First-principles data

| compound | space group | case | lab value | theory | remark | highest Γ-point phonon frequency [cm^-1] |
|---|---|---|---|---|---|---|
| Ga$_{2}$AlAs$_{3}$ | C222 | - | - | r2SCAN | without LO-TO splitting | 369 |
| CaPbHf$_{2}$O$_{6}$ | Imm2 | - | - | PET-OMAD-S (machine-learned potential) | without LO-TO splitting | 783 |
| In2GaN3 | P-3m1 | - | - | PBEsol | without LO-TO splitting | 558 |
| Be2SnSiP4 | I-4 | - | - | PBEsol | without LO-TO splitting | 620 |
| ZrMoN | P4/nmm | at 4 GPa | - | MACE-MPA-0 (machine-learned potential) | without LO-TO splitting | 560 |
| Hf$_{2}$ZrLiN | P4/mmm | - | - | HSE06 | without LO-TO splitting | 580 |
| BiTeS | C2/m | - | - | PBEsol | without LO-TO splitting | 187 |
| Ga$_{2}$Al$_{3}$As$_{3}$Sb$_{2}$ | Imm2 | +3% (001) biaxial strain, out-of-plane dimension fixed | - | MACE-MPA-0+D3(BJ) (machine-learned potential) | without LO-TO splitting | 312 |
| MgCd$_{5}$S$_{6}$ | R3 | same cell size and shape as MgCd$_{5}$Se$_{6}$ | - | r2SCAN | without LO-TO splitting | 252 |
| Mo$_{2}$S$_{2}$SeTe | Cm | -1% (100) biaxial strain | - | PET-OMAD-S+D3(BJ) (machine-learned potential) | without LO-TO splitting | 434 |
| Rb$_{2}$NaNbSe$_{4}$ | I$\bar{4}$2m | - | - | r2SCAN | without LO-TO splitting | 309 |
| ordered Cd$_{0.2}$Zn$_{0.8}$Se | R3m | -0.75% (0001) biaxial strain | - | PET-MAD-S 1.6 (machine-learned potential) | without LO-TO splitting | 241 |
| methane | I$\bar{4}$3m | external pressure of 0.5 GPa | - | HSE06+D3 | without LO-TO splitting | 3173 |
| TaPt | P4/nmm | - | - | r2SCAN | without LO-TO splitting | 183 |
| Hf$_{2}$SnS$_{3}$Se$_{3}$ | P3m1 | - | - | rVV10 | without LO-TO splitting | 325 |
| Ca$_{4}$Ni | Pm$\bar{3}$m | - | - | PBEsol | without LO-TO splitting | 208 |
| Pb$_{2}$SnSiAs$_{4}$ | I$\bar{4}$ | same cell size and shape as Cd$_{2}$SnSiAs$_{4}$ | - | PBEsol | without LO-TO splitting | 408 |
| indium(I) sulfide | Cmcm | -4.5% (001) biaxial strain | - | r2SCAN | without LO-TO splitting | 220 |
| RhCuTe$_{4}$ | P2/m | external pressure of 4 GPa | - | MACE-MPA-0 (machine-learned potential) | without LO-TO splitting | 197 |
| YRuAl | P$\bar{6}$2m | - | - | HSEsol | without LO-TO splitting | 333 |
| CaLaPdZn$_{2}$ | Imm2 | +2.4% (100) biaxial strain | - | HSEsol | without LO-TO splitting | 214 |
| Ca2Pd3Ga | R-3m | - | - | MACE-MPA-0 (machine-learned potential) | without LO-TO splitting | 222 |
| gamma-germanium telluride | - | +3% (001) biaxial strain | unstrained GeTe (rhombohedral, R3m): highest zone-centre phonon = 123 cm⁻¹ (A1 mode, Raman) | r²SCAN+rVV10 | without LO-TO splitting | 168 |
| Ru$_{2}$Rh$_{2}$Co | Immm | - | - | PET-OMat-S (machine-learned potential) | without LO-TO splitting | 228 |
| RhAsS | P2$_{1}$3 | - | - | r2SCAN | without LO-TO splitting | 383 |
| GaAl2BP4 | R3m | - | - | PBEsol | without LO-TO splitting | 718 |
| CsCd$_{4}$Bi$_{3}$ | P4/mmm | - | - | PBEsol | without LO-TO splitting | 121 |
| In$_{4}$AlGaP$_{2}$As$_{4}$ | Cm | +0.75% (001) biaxial strain | - | r2SCAN | without LO-TO splitting | 351 |
| Zn$_{5}$S$_{3}$SeTe | R3m | - | - | r2SCAN | without LO-TO splitting | 334 |
| HfPtNiZn | F$\bar{4}$3m | -1% (111) biaxial strain | - | PET-OMat-S (machine-learned potential) | without LO-TO splitting | 172 |
| Ba$_{3}$Sr$_{3}$As$_{2}$PBr$_{3}$ | Cm | +2.4% (010) biaxial strain | - | r2SCAN | without LO-TO splitting | 215 |
| ZrTeHBr | R3m | - | - | BEEF-vdW | without LO-TO splitting | 1017 |